When a neutral vacant cesium site in orthorhombic Cs2AuBi in Cmcm (supercell size: 32 atoms) is calculated with BEEF-vdW (remark: doubtful: the moment doesn't fit the electron count, so bands are partly filled on this k-mesh), the net spin moment of the cell is 0.880 μB and the largest spin moment on one atom is 0.063 μB.

We ran PBEsol on Lu substituting for Nb in Nb3Ir in Pm-3n (4.17% Lu) and found that its density of states within about 0.4 eV of the Fermi level is 0.737 states/eV per atom.

We ran HSE06 on a neutral magnesium antisite on the silicon site in antifluorite dimagnesium silicide (supercell size: 48 atoms) (remark: doubtful) and found that its net spin moment of the cell is 0.233 μB and its largest spin moment on one atom is 0.001 μB.

We ran PBEsol on a neutral zinc antisite on the aluminum site in rhombohedral BaZn2Al in R-3m (supercell size: 32 atoms) and found that its density of states within about 0.4 eV of the Fermi level is 0.636 states/eV per atom.

We ran PBEsol on Y6Pd4MgGa in I4/mmm and found that its bulk modulus is 75 GPa.

When Mo substituting for Mg in orthorhombic MgSiN2 in Pna21 (1 in 8) is calculated with r²SCAN, the net spin moment of the cell is 2 μB and the largest spin moment on one atom is 1.134 μB.

When tetragonal Hf2CrIr in P4/mmm is calculated with PBEsol, the volume is 16.5 Å³/atom.

We ran HSE06 on the (001) surface of Sr2ZnO3 in C2/c (17.7 Å film) and found that its electron affinity is 1.81 eV.

We ran PBEsol+SOC on cupric molybdate-III(010) (4.8 Å thick) (remark: not the ground state) and found that its largest spin moment on one atom is 0.581 μB and its largest orbital moment on one atom, in size is 0.107 μB.

We ran r²SCAN on a substitutional zinc impurity at the copper site in 2H-copper aluminum dioxide (substituted fraction x = 1/8) and found that its net spin moment of the cell is 0.938 μB and its largest spin moment on one atom is 0.192 μB.

When cubic NiBi2(110) in Pa-3 (9.2 Å thick) is calculated with r²SCAN, the mean distance to the nearest neighbour is 2.649 Å, the distance between the film's outermost nuclei is 8.075 Å and the shortest distance between two atoms is 2.561 Å.

We ran LDA on NbRh8 in I4/mmm and found that its density of states within about 0.2 eV of the Fermi level is 1.149 states/eV per atom.

When a substitutional nickel impurity at the silicon site in cubic Co2ZnSi in Fm-3m (substituted fraction x = 1/8) is calculated with PBEsol (remark: doubtful: the average over energy may be far from the value at the Fermi level itself, and can even change the other way), the density of states within about 0.4 eV of the Fermi level is 0.633 states/eV per atom.

When monoclinic PdCo3SiGe3 in Cm is calculated with HSE06, the density of states within about 0.2 eV of the Fermi level is 0.270 states/eV per atom.

When a substitutional bismuth impurity at the tellurium site (site 2 of 3) in a sheet of Mo2STe3 (substituted fraction x = 1/18) is calculated with r²SCAN+D3(BJ)-ATM (remark: doubtful), the work function is 5.25 eV.

When Zn substituting for Mg in Mg4Rh7As6 in Im-3m (1 in 8) is calculated with optB88-vdW (remark: doubtful: it includes the strain energy of another functional's geometry), the substitution energy is 1.28 eV.

We ran HSE06 on P substituting for O (3-fold site) in CoSO4 in Pnma (1 in 32) (remark: not the ground state) and found that its computed widest gap near the Fermi level is 2.754 eV, its computed gap between filled and empty levels is 2.754 eV, its net spin moment of the cell is 21 μB and its largest spin moment on one atom is 2.701 μB.

When a substitutional iron impurity at the platinum site (site 5 of 5) in triclinic Pt5Se9Te in P1 (substituted fraction x = 1/10) is calculated with PBEsol+DMFT, the largest lasting moment of a d shell in the paramagnet is 1.069 μB and the largest instantaneous moment of a d shell is 1.829 μB.

We ran PBEsol on monoclinic FePd2Ni5 in C2/m and found that its net magnetic moment is 0.79 μB/atom.

We ran r²SCAN on a neutral Ti vacancy in TiPd4 in I4/m (30-atom cell) and found that its density of states within about 0.4 eV of the Fermi level is 0.773 states/eV per atom.

We ran r²SCAN on Bi substituting for Sc (6-fold site) in Sc7CBr12 in R3 (14.3% Bi) (remark: doubtful: a missing or small moment may come from starting with too little spin, or none) and found that its density of states within about 0.4 eV of the Fermi level is 0.361 states/eV per atom.

When the (010) surface of Cs2NH5 in Cm (6.6 Å film) is calculated with sX-LDA (remark: doubtful: it includes the strain energy of another functional's geometry), the surface energy is 0.22 J/m2.

We ran rVV10 on rhombohedral lithium hexachloroiridate(IV) (Li2IrCl6) in R-3 and found that its density of states within about 0.4 eV of the Fermi level is 0.595 states/eV per atom, its spin polarisation near the Fermi level is -31.82 % and its largest spin moment on one atom is 0.522 μB.

We ran r²SCAN on rhombohedral BaSrMn2F12 in R-3m and found that its elastic constant C44 is 23.87 GPa, its highest zone-centre vibration of the computed cell is 626.1 cm⁻¹, its largest spin moment on one atom is 2.564 μB, its orbital moment of the most magnetic element is -0.017 μB, its energy of mixing from SrMnF6 and BaMnF6 in the R-3m structure is 0.628 meV/atom and its Poisson's ratio (Hill average) is 0.305.

We ran HSE12 on the (001) surface of FeGeO3 clinopyroxene in C2/c (5.0 Å film) and found that its computed band gap is 3.05 eV.

We ran r²SCAN on monoclinic Ru5Rh4Pt in Pm and found that its lattice constant a is 2.707 Å, its lattice constant b is 4.304 Å and its lattice constant c is 11.90 Å.

When the (001) surface of In2SnO5 in Cmcm (15.7 Å film) is calculated with PBEsol, the computed smallest direct gap is 1.317 eV.

When a substitutional copper impurity at the palladium site in tetragonal ScPdNi2 in P4/mmm (substituted fraction x = 1/8) is calculated with PBEsol, the density of states within about 0.4 eV of the Fermi level is 0.934 states/eV per atom and the largest spin moment on one atom is 0.188 μB.

When a substitutional selenium impurity at the tellurium site in tetragonal Ag2CdSnTe4 in I-42m (substituted fraction x = 1/16) is calculated with PET-OMat-S (machine-learned potential), the substitution energy is -0.17 eV.

When Nb6Mo5Pt in Immm is calculated with r²SCAN+D3(BJ), the formation energy is -0.24 eV/atom.

We ran r²SCAN on a substitutional tin impurity at the aluminum site in trigonal ScIn2AlN4 in P3m1 (substituted fraction x = 1/4) and found that its lattice constant a is 3.474 Å, its lattice constant c is 11.02 Å, its mean distance from the doped site to its 4 nearest neighbours is 2.182 Å and its change in volume per atom is 2.650 %.

We ran PBEsol on the (10-10) surface of NbCrP in P-62m (5.5 Å film) and found that its mean distance to the nearest neighbour is 2.411 Å, its distance between the film's outermost nuclei is 4.158 Å and its shortest distance between two atoms is 2.296 Å.